Calculated properties

BaAl$_4$ (space group I4/mmm), Al-site Si (5-fold site), +1.5% (001) epitaxial strain, dopant fraction 1/20 by LDA => substitution energy -0.12 eV